We ran HSE on a (11-20) film of magnesium lead sulfide (Mg2PbS3) (about 8 Å thick (on the ordered crystal's own axes), with Hg for the outermost Pb) and found that its electron affinity (EA) is 4.8 eV. When the (101) surface of BaSr2Fe2O6 (space group I4/mmm) (7.6 Å film) is calculated with HISS (remark: not the ground state; doubtful: this k-mesh is coarse for a metal), the electron affinity (EA) is 2.4 eV. We ran r2SCAN+D3(BJ) on the (10-11) surface of A-type Y2O3 (space group P-3m1) (11.1 Å film) and found that its electron affinity (EA) is 1.3 eV. In the lab, Y2O3 (Ia-3) shows an electron affinity of 1.84 eV. When the (100) Mg2SSe surface (space group Pmmn) (3.8 Å film) is calculated with DFT-LDA, the electron affinity (EA) is 3.9 eV. We ran TM on the (100) CoPSe surface (space group Pca21) (11.0 Å film) and found that its electron affinity (EA) is 4.9 eV. We ran GGA-PBEsol on the (110) surface plane of stetindite (CeSiO4) (9.9 Å film) and found that its electron affinity (EA) is 5.8 eV. We ran DFT-LDA on the (110) Ag2SiAs2 surface (space group I-42d) (12.0 Å film) and found that its electron affinity (EA) is 4.3 eV. We ran r²SCAN on the (11-20) Mg2Cd3SSe4 surface (space group R3m) (6.3 Å film) and found that its electron affinity (EA) is 3.6 eV. When the (11-20) surface of Mg2Pb2SnS5 (space group R-3m) (3.9 Å film) is calculated with HSE, the electron affinity (EA) is 2.8 eV. When the (100) matlockite-type BaFCl surface (space group P4/nmm) (4.4 Å film) is calculated with r²SCAN, the electron affinity (EA) is 1.2 eV. We ran r²SCAN on the (11-20) surface plane of strontium copper selenide (SrCu2Se2) (space group P-3m1) (10.3 Å film) and found that its electron affinity (EA) is 2.5 eV. We ran TASK on a sheet of Te2Se (space group P63mc) (2 layers) (remark: doubtful) and found that its electron affinity (EA) is 5.0 eV. We ran r²SCAN on the (100) surface plane of magnesium gold gallium selenide (Mg2AuGaSe4) (space group I-42m) (5.9 Å film) and found that its electron affinity (EA) is 4.2 eV. We ran DFT-LDA on the (001) surface plane of strontium calcium telluride (SrCa2Te3) (space group Immm) (13.6 Å film) and found that its electron affinity (EA) is 3.4 eV. We ran HSE on the (11-20) HgIn4As4Se surface (space group R3m) (4.3 Å film) and found that its electron affinity (EA) is 3.4 eV. We ran GGA-PBEsol on the (100) surface plane of strontium zinc antimonide (Sr2ZnSb2) (space group Cmc21) (9.2 Å film) and found that its electron affinity (EA) is 3.1 eV.